{"formula": "LaAu", "sg": "No. 63", "case": "shear strain of +6.75% between the [100] and [001] directions", "xc": "PBEsol", "density of states within about 0.2 eV of the Fermi level [states/eV per atom]": 0.734, "mean Fermi velocity [10⁵ m/s]": 4.374, "energy relative to the unstrained cell [meV/atom]": 11.21, "shear stress [GPa]": 2.076}
{"formula": "Nb4CN3", "sg": "No. 65", "case": "shear strain of +3.38% between the [001] and [010] directions", "xc": "PBE", "density of states within about 0.2 eV of the Fermi level [states/eV per atom]": 0.415, "energy relative to the unstrained cell [meV/atom]": 4.859, "shear stress [GPa]": 4.085}
{"formula": "TiNbAl6", "sg": "No. 65", "case": "-0.5% uniaxial deformation along [100]", "xc": "LDA (VWN)", "density of states within about 0.2 eV of the Fermi level [states/eV per atom]": 0.321}
{"formula": "InLiO", "sg": "No. 123", "case": "+1.6% (110) biaxial strain", "xc": "LDA", "density of states within about 0.2 eV of the Fermi level [states/eV per atom]": 0.153, "energy relative to the unstrained cell [meV/atom]": 3.424, "mean in-plane stress, positive in tension [GPa]": 2.717}
{"formula": "La2MoSbSe2", "sg": "No. 115", "case": "at the lattice parameters of La2MoSbTe2", "xc": "PBE", "density of states within about 0.2 eV of the Fermi level [states/eV per atom]": 0.951}
{"formula": "CaMg4Sc", "sg": "F-43m", "xc": "PBE+U", "density of states within about 0.2 eV of the Fermi level [states/eV per atom]": 0.843}
{"formula": "tetragonal WSi2", "sg": "I4/mmm", "xc": "optB88-vdW", "density of states within about 0.2 eV of the Fermi level [states/eV per atom]": 0.085}
{"formula": "Pd5IrGeSi2", "sg": "No. 38", "xc": "PBE", "density of states within about 0.2 eV of the Fermi level [states/eV per atom]": 0.378}